First-principles data

According to transition-state theory on RPBE//r2SCAN+rVV10, the reaction Si2H6(g) + H* → Si2H5* + H2(g) (exchange with a surface group; the molecule's Si atom gives one of its own H atoms to the leaving group, and takes the surface's) at a surface Si atom on hydrogen-covered (111) surface of silicon (1.15 nm² cell) (remark: not checked against measurements) has a lg(r/s⁻¹) per vacant site for reaction from the gas phase at 400 °C and 1 Torr of -12.0, a lg(r/s⁻¹) per vacant site for reaction from the gas phase at 600 °C and 1 Torr of -8.1, a lg(r/s⁻¹) per vacant site for reaction from the gas phase at 800 °C and 1 Torr of -5.6 and a lg(r/s⁻¹) per vacant site for reaction from the gas phase at 1000 °C and 1 Torr of -3.9.